First-principles data

CsAu3S2 [P-3m1]; HSEsol; formation energy -0.52 eV atom⁻¹
La2CoO4 [Ibam]; r2SCAN+U; ρ_calc 4.89 g/cm^3
Li2BeGeO4 [Pc]; r2SCAN+rVV10; formation energy -2.41 eV atom⁻¹
Ba3Mn9Sb2As6 [I-4m2]; r2SCAN+rVV10; maximum local magnetic moment 4.29 μ_B; saturation magnetisation μ_0M_s 0.12 T; ferromagnetic stabilization energy relative to the lowest competing magnetic order -372 meV per magnetic atom
CuInCr4S8 [F-43m]; r2SCAN; volume 18.2 Å3/atom
CaZrCoSi [P4/nmm]; r2SCAN; formation energy -0.50 eV atom⁻¹
ferrous oxide [P4_2/m]; r2SCAN+U; calculated bandgap energy 1.65 eV
half-Heusler LiCdAs; the RPA on formation and cohesion (on PBEsol's orbitals) (remark: from grey As); RPA formation energy -0.54 eV atom⁻¹
Na2HgSiS4 [I-4]; DD-RSH-CAM with spin-orbit coupling; calculated excess of the smallest direct bandgap over the fundamental bandgap at the DD-RSH-CAM level 0.32 eV
FeS4 [P21/c]; PBE; calculated bandgap energy 0.50 eV
TiNiBe [Pnma], no spin; r2SCAN; rigidity modulus 69 GPa; elastic modulus 182 GPa
AgMnF3 [I4/mcm]; r2SCAN+U; magnetization M 0.00 μ_B/atom
Tl3Bi2Se5 [C2/m]; r2SCAN+rVV10; volume 28.7 Å3/atom
Sc4Ru7SiAs5 [P4/nmm]; r2SCAN; magnetization M 0.00 μ_B/atom
Ba2BiO3I [R-3]; HSE06; calculated minimum direct band gap 4.79 eV
Sr2Eu2Sb2O [I4/mmm]; r2SCAN+U; valence energy difference E(3+) − E(2+) 1.23 eV per ion; divalent-to-trivalent volume collapse 5.5 %
RbLaEuF6 [P3]; r2SCAN; ρ_calc 5.74 g/cm^3; ΔE vs. competing phases 3 meV/atom; energy of cohesion 5.38 eV atom⁻¹
TiWC2 [P6_3/mmc], compare: mixture; LDA against the same mixture; LDA decomposition energy (compound minus competing-phase mixture) -14 meV/atom
CaTi4O9 [I-4]; r2SCAN; ρ_calc 3.95 g/cm^3; ΔE vs. competing phases 108 meV/atom; energy of cohesion 6.58 eV atom⁻¹
TaSCl [P6_3mc]; r2SCAN+rVV10; formation energy -1.37 eV atom⁻¹
NiGa2Se4 [P1]; r2SCAN; ρ_calc 5.13 g/cm^3; energy of cohesion 3.49 eV atom⁻¹
CsAg3O2 [P-3m1]; r2SCAN+rVV10; formation energy -0.45 eV atom⁻¹
SrBe(CN2)2 [I4/mcm]; r2SCAN; formation energy -0.76 eV atom⁻¹
LiBH4 [P42/nmc]; PBE; volume 8.7 Å3/atom